| compound | symmetry | case | method | average electron effective mass [m_0] |
|---|---|---|---|---|
| Li2CO3 | P63/mmc | - | DFT-r2SCAN | 0.99 |
| Sn2BiNbO6 | Pmm2 | - | rVV10 | 0.60 |
| ordered Sn0.5Si0.5O2 | P21 | - | DFT-PBE | 0.62 |
| Li2TaNbO6 | R3 | +3% shear strain between [1-100] and [11-20] | DFT-PBE | 0.98 |
| ordered Ga0.5In0.5CuO2 | P-3m1 | - | DFT-PBE | 0.45 |
| lanthanum scandium oxide (LaScO3) | P3m1 | - | DFT-PBE | 1.04 |
| Rb2PdC2 | P-3m1 | - | DFT-PBEsol | 0.42 |
| Pb3STe2 | I4/mmm | - | DFT-PBE | 0.17 |